{"formula": "WHfO5", "sg": "#12", "case": "ε_[001] = -0.5%, uniaxial", "xc": "PET-OMAD-S (machine-learned potential)", "energy relative to the unstrained structure [meV atom⁻¹]": 0.131, "longitudinal stress in uniaxial tension (+) or compression (−) [GPa]": -0.554}
{"formula": "GaAl4As5", "sg": "I-4m2", "case": "+2% uniaxial strain along [110], other dimensions held", "xc": "GFN1-xTB (tight binding)", "energy relative to the unstrained structure [meV atom⁻¹]": 2.404, "longitudinal stress in uniaxial tension (+) or compression (−) [GPa]": 1.731}
{"formula": "In8AlGaAs10", "sg": "Cm", "case": "+1% uniaxial strain along [010]", "xc": "PET-OMAD-S (machine-learned potential)", "energy relative to the unstrained structure [meV atom⁻¹]": 0.665, "longitudinal stress in uniaxial tension (+) or compression (−) [GPa]": 0.749}
{"formula": "GeSi7", "sg": "#8", "case": "(010) biaxial strain, ε = -1.6%", "xc": "GFN1-xTB (tight binding)", "energy relative to the unstrained structure [meV atom⁻¹]": 6.052, "average in-plane stress (tensile positive) [GPa]": -2.747}
{"formula": "Al3Pd4La2Si", "sg": "#115", "case": "(100) biaxial strain, ε = +0.8%", "xc": "PET-MAD-S 1.6 (machine-learned potential)", "energy relative to the unstrained structure [meV atom⁻¹]": 1.242, "average in-plane stress (tensile positive) [GPa]": 1.272}
{"formula": "Pt7Cr", "sg": "#139", "case": "ε_[001] = +1.5%, uniaxial", "xc": "DFT (PBEsol)", "remark": "doubtful", "energy relative to the unstrained structure [meV atom⁻¹]": 2.356}
{"formula": "tetrataenite (FeNi)", "case": "+4.5% [001]/[110] shear strain", "xc": "EAM (force field)", "energy relative to the unstrained structure [meV atom⁻¹]": 21.56, "tangential stress [GPa]": 14.71}
{"formula": "antiperovskite Ca3SnO", "sg": "Pm-3m", "case": "+0.75% uniaxial strain along [111]", "xc": "DFT (PBEsol)", "energy relative to the unstrained structure [meV atom⁻¹]": 0.426, "longitudinal stress in uniaxial tension (+) or compression (−) [GPa]": 0.924}
{"formula": "Ru5ZrSi4", "sg": "#123", "case": "+1.12% [001]/[100] shear strain", "xc": "CHGNet 0.3.0 (machine-learned potential)", "energy relative to the unstrained structure [meV atom⁻¹]": 0.098, "tangential stress [GPa]": 0.220}
{"formula": "Mg3Cd3S4Se2", "sg": "P3m1", "case": "+3% biaxial strain in the (0001) plane", "xc": "PET-OMat-S (machine-learned potential)", "energy relative to the unstrained structure [meV atom⁻¹]": 11.85, "average in-plane stress (tensile positive) [GPa]": 2.383}
{"formula": "CdPb4S3Se2", "sg": "#160", "case": "ε_biax = +1.5% in the (11-20) plane, all other strains zero", "xc": "SevenNet-l3i5 (machine-learned potential)", "energy relative to the unstrained structure [meV atom⁻¹]": 3.962, "average in-plane stress (tensile positive) [GPa]": 0.914}
{"formula": "W5Ge3", "sg": "#140", "case": "+3% [100]/[001] shear strain", "xc": "CHGNet 0.3.0 (machine-learned potential)", "energy relative to the unstrained structure [meV atom⁻¹]": 1.243, "tangential stress [GPa]": 0.916}
{"formula": "SnGe", "sg": "#38", "case": "ε_[100] = -0.5%, uniaxial", "xc": "GFN1-xTB (tight binding)", "energy relative to the unstrained structure [meV atom⁻¹]": 0.164, "longitudinal stress in uniaxial tension (+) or compression (−) [GPa]": -0.572}
{"formula": "MnP-type vanadium monosulfide", "case": "ε_[100] = -1.6%, uniaxial", "xc": "SevenNet-l3i5 (machine-learned potential)", "energy relative to the unstrained structure [meV atom⁻¹]": 1.484, "longitudinal stress in uniaxial tension (+) or compression (−) [GPa]": -2.195}
{"formula": "wurtzite indium arsenide", "sg": "#186", "case": "uniaxial [0001] strain of +3%, laterally clamped", "xc": "DFT (r2SCAN)", "energy relative to the unstrained structure [meV atom⁻¹]": 8.497, "longitudinal stress in uniaxial tension (+) or compression (−) [GPa]": 3.145}
{"formula": "CaPb3", "sg": "Pm-3m", "case": "-3% biaxial strain in the (001) plane, other dimensions held", "xc": "DFT (PBEsol)", "energy relative to the unstrained structure [meV atom⁻¹]": 16.05, "average in-plane stress (tensile positive) [GPa]": -3.203}
{"formula": "Zn2BaAs2", "sg": "#164", "case": "(0001) biaxial strain, ε = +1%", "xc": "DFT (LDA)", "energy relative to the unstrained structure [meV atom⁻¹]": 1.823, "average in-plane stress (tensile positive) [GPa]": 1.236}
{"formula": "Au4Li3NaBr8", "sg": "#166", "case": "ε_biax = +2.4% in the (0001) plane, all other strains zero", "xc": "DFT (r2SCAN)", "energy relative to the unstrained structure [meV atom⁻¹]": 2.651, "average in-plane stress (tensile positive) [GPa]": 0.629}
{"formula": "Bi2LaO4Cl", "sg": "#123", "case": "(001) biaxial strain, ε = +0.5%", "xc": "CHGNet 0.3.0 (machine-learned potential)", "energy relative to the unstrained structure [meV atom⁻¹]": 0.443, "average in-plane stress (tensile positive) [GPa]": 0.771}
{"formula": "Ga4Zn3Sr2Si", "sg": "#115", "case": "ε_biax = +1.6% in the (001) plane, all other strains zero", "xc": "PET-MAD-S 1.6 (machine-learned potential)", "energy relative to the unstrained structure [meV atom⁻¹]": 3.671, "average in-plane stress (tensile positive) [GPa]": 1.777}
{"formula": "Ga5PAs4", "sg": "Imm2", "case": "+3% biaxial strain in the (001) plane", "xc": "DFT (PBEsol)", "energy relative to the unstrained structure [meV atom⁻¹]": 13.44, "average in-plane stress (tensile positive) [GPa]": 3.212}
{"formula": "Pb3SnSe2Te2", "sg": "P4/mmm", "case": "+0.75% uniaxial strain along [110]", "xc": "MS1", "energy relative to the unstrained structure [meV atom⁻¹]": 0.598, "longitudinal stress in uniaxial tension (+) or compression (−) [GPa]": 0.875}
{"formula": "Ta7Ti", "sg": "#123", "case": "ε_[001] = +1%, uniaxial", "xc": "EAM (force field)", "energy relative to the unstrained structure [meV atom⁻¹]": 0.680, "longitudinal stress in uniaxial tension (+) or compression (−) [GPa]": 1.242}
{"formula": "C4H9NO4Se", "sg": "#7", "case": "(001) biaxial strain, ε = -0.8%", "xc": "PET-OMat-S+D3(BJ) (machine-learned potential)", "energy relative to the unstrained structure [meV atom⁻¹]": 0.142, "average in-plane stress (tensile positive) [GPa]": -0.298}
{"formula": "GaHgCl4", "sg": "#2", "case": "ε_[100] = +2.4%, uniaxial", "xc": "r²SCAN+D3(BJ)", "energy relative to the unstrained structure [meV atom⁻¹]": 0.644, "longitudinal stress in uniaxial tension (+) or compression (−) [GPa]": 0.416}
{"formula": "chalcopyrite-type CuPN2", "case": "ε_biax = +1.6% in the (100) plane, all other strains zero", "xc": "PET-OMat-S (machine-learned potential)", "energy relative to the unstrained structure [meV atom⁻¹]": 6.824, "average in-plane stress (tensile positive) [GPa]": 6.821}
{"formula": "InGaWO6", "sg": "P-31c", "case": "-1.5% uniaxial strain along [0001]", "xc": "DFT (PBEsol)", "energy relative to the unstrained structure [meV atom⁻¹]": 1.344, "longitudinal stress in uniaxial tension (+) or compression (−) [GPa]": -2.237}
{"formula": "CaSr5O6", "sg": "#12", "case": "(010) biaxial strain, ε = -1%", "xc": "MACE-MPA-0 (machine-learned potential)", "energy relative to the unstrained structure [meV atom⁻¹]": 1.995, "average in-plane stress (tensile positive) [GPa]": -1.911}
{"formula": "SnGa4Sb2Te", "sg": "#42", "case": "(001) biaxial strain, ε = +2.4%", "xc": "r²SCAN+D3(BJ)", "energy relative to the unstrained structure [meV atom⁻¹]": 7.719, "average in-plane stress (tensile positive) [GPa]": 1.734}
{"formula": "NiCo3Ti2SiGe3", "sg": "#1", "case": "ε_[100] = -1%, uniaxial", "xc": "MACE-MPA-0 (machine-learned potential)", "energy relative to the unstrained structure [meV atom⁻¹]": 1.096, "longitudinal stress in uniaxial tension (+) or compression (−) [GPa]": -2.577}
{"formula": "Mo4Ir2PtAg", "sg": "Pmm2", "case": "+1.5% biaxial strain in the (001) plane", "xc": "SevenNet-0 (machine-learned potential)", "energy relative to the unstrained structure [meV atom⁻¹]": 6.638, "average in-plane stress (tensile positive) [GPa]": 4.550}
{"formula": "Fe2UP2", "sg": "#129", "case": "(001) biaxial strain, ε = +1.5%", "xc": "MACE-MPA-0 (machine-learned potential)", "energy relative to the unstrained structure [meV atom⁻¹]": 4.673, "average in-plane stress (tensile positive) [GPa]": 3.587}